- cubic diamond (C), Gd_C, dopant-favourable growth limit, (Δμ_Gd, Δμ_C) = (-1.3, 0.12) eV with respect to the elements: r2SCAN with HSE06 band edges (remark: not converged with the cell's size; an unsure finite-size correction; the guest's 4f shell is frozen; not checked against measurements) energy of formation for net charge +2 with the electron chemical potential at the VBM 17.14 eV
- metal-insulator-metal stack (amorphous HfO2, TiN(001) electrodes, O excess of 5.2 atoms/nm²), added O atom (bonded to 2 Ti at 1.87 to 1.90 Å and 1 Hf at 2.09 Å; 1.5 Å into the amorphous HfO2 from the electrode's outer plane) at interstitial O (1.5 Å into the amorphous HfO2 from the electrode's outer plane) in a stack: LAK ΔSCF on r2SCAN geometries (remark: atoms' shifts narrowly missed their lab check; one small model of the interface; the stack has a lower, rebuilt form; includes a wider rearrangement of the stack; atoms move off their sites; the oxide's binding energies are probably too high) E_B(O 1s) relative to E_F, calibrated to one measured peak 529.64 eV
- aqueous cleavage of the Si-O bond of SiF2-O in the ring SiF2O(SiH2O)2 (a cluster model of strained SiO2) by water, associative mechanism, in pure water, 3 extra water molecules treated explicitly: ωB97M-V/SMD//B3LYP-D4 (remark: this method missed its lab check) electronic energy of the pre-reaction complex with respect to the separated reactants -29.3 kJ mol⁻¹, electronic energy of the first transition state (Si-O bond formation) relative to the separated reactants -14.3 kJ mol⁻¹, electronic energy of intermediate 1 (adduct) referenced to the infinitely separated reactants -19.7 kJ mol⁻¹, electronic energy of the second transition state (hydrogen transfer) with respect to the isolated reactants -7.6 kJ mol⁻¹, ΔE_elec of INT2 (adduct) vs. separated reactants -17.6 kJ mol⁻¹, electronic energy of the third transition state (Si–O bond breaking with hydrogen transfer) with respect to the isolated reactants -4.8 kJ mol⁻¹
- monoclinic ZrO2 [P21/c], interstitial Zr, charge -1, spin 1/2, about C1 symmetry, nucleus: Zr with 7 O at 2.04 to 2.34 Å, 4.19 Å from the atom with the most spin: DD-PBE0 on HSE06 geometries N↑ − N↓ in the atom's Voronoi cell -0.055 electrons
- InGaZnO4 in a low-density amorphous state at 5.24 g/cm³, O atom (bonded to 1 In, 1 Ga and 1 Zn; 2.35 Å from the defect) at interstitial H (charge +1; as a hydroxyl; nearest metals Zn at 2.4 Å, In at 2.6 Å, In at 2.9 Å, In at 3.1 Å and Ga at 3.2 Å): r2SCAN (remark: not checked against measurements; a learned potential made the glass; without the cell's charged background, about 0.2 eV higher per unit of positive charge; with the core hole its sign may differ) ΔE_B(O 1s, initial state) with respect to the pristine-film O average 0.22 eV, initial-state O 1s core-level binding energy shift relative to the same atom in the defect-free structure 0.26 eV
- AlB2-type NbB2: LAK (remark: not checked against measurements) combined area of the spin-up and spin-down Fermi surfaces 51.2 Å⁻², Fermi velocity averaged over the Fermi surface 9.34 ×10⁵ m/s, N(E_F) 0.330 states/(eV atom)
- dissociation of adsorbed CF2CO into adsorbed CFCO and F on Ru(0001): rev-vdW-DF2 (remark: this method missed its lab check) activation energy from the adsorbed reactant 0.37 eV, apparent activation energy relative to the gas-phase reactant -2.91 eV
- NaHg [Cmcm], r2SCAN structure, axes c < a < b: r2SCAN+SOC Fermi velocity averaged over the Fermi surface 7.94 ×10⁵ m/s